Computed values

orthorhombic Sr2Ni2SiGe5 [Amm2]
functional: HSE12s
volume: 18.5 Å³ per atom